First-principles data

With diffusion Monte Carlo on cohesion (with LDA's fixed nodes, against r2SCAN), we obtain for orthorhombic barium tetraborate (BaB4O7) in Pmn21 a DMC correction to the cohesive energy of -0.08 eV/atom.
With r2SCAN+rVV10, we obtain for triclinic In3NbS6 in P1 a volumetric mass density of 4.69 g/cc, a decomposition energy (negative if stable) of 15 meV/atom and an E_coh of 4.22 eV/atom.
With r2SCAN+rVV10, we obtain for TeSO in P-1 a ΔHf of -0.52 eV/atom.
Calculations on the (100) surface of Mn2TiAl in Fm-3m with r2SCAN meta-GGA yield a specific surface energy of 1.76 J/m².